{"compound": "Fe3Rh", "space_group": "Pm-3m", "method": "DFT-PBEsol", "remark": "not the ground state", "electronic density of states near the Fermi level (within about 0.2 eV) [states/eV per atom]": 1.587, "Fermi-surface average of v_F [10⁵ m/s]": 3.164, "degree of spin polarisation around E_F [%]": 12.78, "highest spin magnetic moment among all atomic sites [μ_B]": 1.061}
{"compound": "B3N2P", "space_group": "I-4m2", "system": "uniaxially strained by -0.8% along [110]", "method": "DFT-HSE06", "computed E_g [eV]": 2.1}
{"compound": "NbReSeTe3", "space_group": "P3m1", "method": "r2SCAN+rVV10", "remark": "doubtful: two programs disagree under rVV10", "magnetic moment [μB/atom]": 0.2}
{"compound": "Hg4STe3", "space_group": "P3m1", "method": "DFT-PBEsol", "ΔE_f [eV atom⁻¹]": -0.1}
{"compound": "Zn6S3Se2Te", "space_group": "P3m1", "method": "DFT (LDA)", "atomic volume [Å³ per atom]": 21}
{"compound": "BiSbO4", "space_group": "P1", "method": "DFT-r2SCAN", "ΔE_f [eV atom⁻¹]": -1.3}
{"compound": "HfSn2O6", "space_group": "P-31m", "system": "uniaxially strained by -1.2% along [0001]", "method": "DFT (LDA)", "atomic volume [Å³ per atom]": 12}
{"compound": "CaAl2C2", "space_group": "P-3m1", "system": "at 4 GPa", "method": "M06-SX", "computed E_g [eV]": 1.8}
{"compound": "AlPGeS", "space_group": "P3m1", "method": "vdW-DF3-opt1", "remark": "without LO-TO splitting", "maximum zone-center phonon frequency (no LO-TO splitting) [cm^-1]": 439}
{"compound": "Cu2InGaSeTe3", "space_group": "P1", "system": "6 GPa", "method": "DFT-PBEsol", "lowest q = 0 optical phonon frequency ν_opt (minus sign if imaginary) [cm^-1]": 38.68}
{"compound": "Zr2TiCu", "space_group": "P4/mmm", "method": "AM05", "remark": "without LO-TO splitting", "maximum zone-center phonon frequency (no LO-TO splitting) [cm^-1]": 241}
{"compound": "VPd", "space_group": "P4/mmm", "method": "DFT-r2SCAN", "atomic volume [Å³ per atom]": 14}
{"compound": "Ta3NbW2Mo2", "space_group": "I4mm", "method": "WC", "remark": "doubtful: it includes the strain energy of another functional's geometry", "alloy formation enthalpy from the P4/mmm parent compounds Ta2WMo and Nb2WMo [meV per atom]": -0.687}
{"compound": "CaNi3In2", "space_group": "P6/mmm", "method": "DFT (LDA)", "ΔE_f [eV atom⁻¹]": -0.2}
{"compound": "rock-salt MgSe", "method": "PBEsol+D3", "remark": "without LO-TO splitting", "maximum zone-center phonon frequency (no LO-TO splitting) [cm^-1]": 198}
{"compound": "In2O3", "space_group": "R-3", "system": "[11-20], [1-100] shear strain component = +0.75%", "method": "DFT (LDA)", "computed E_g [eV]": 1.1, "observed": "unstrained In2O3 (cubic bixbyite, Ia-3): optical gap = 3.75 eV"}
{"compound": "TiO2", "space_group": "Pmn21", "system": "on the lattice of HfO2", "method": "RS-DDH", "computed E_g [eV]": 3.2, "observed": "unstrained TiO2 (phase not stated): band gap = 3.0 eV (298 K)"}
{"compound": "ordered W0.5Mo0.5", "space_group": "Fd-3m", "method": "DFT-PBEsol", "electron-phonon coupling constant λ": 0.329, "mean free path of electrons at room temperature [nm]": 13.80}
{"compound": "MgHg4Se2Te3", "space_group": "R3m", "method": "PBE0", "computed E_g [eV]": 0.6}
{"compound": "RbMnSe2", "space_group": "I-4m2", "method": "DFT-HSE06", "magnetic moment [μB/atom]": 1.0}
{"compound": "MoCo", "space_group": "P4/mmm", "method": "MACE-MPA-0 (machine-learned potential)", "lowest q = 0 optical phonon frequency ν_opt (minus sign if imaginary) [cm^-1]": 140.1}
{"compound": "TaMoRu3Pt3", "space_group": "P-6m2", "method": "DFT-PBEsol", "atomic volume [Å³ per atom]": 15}
{"compound": "Fe2GaV", "space_group": "Fm-3m", "system": "-1.5% biaxial strain in the (001) plane", "method": "DFT-r2SCAN", "remark": "doubtful", "strain energy per atom [meV per atom]": 7.582}
{"compound": "Ru3IrGeSi3", "space_group": "R3", "method": "DFT-r2SCAN", "remark": "without LO-TO splitting", "maximum zone-center phonon frequency (no LO-TO splitting) [cm^-1]": 433}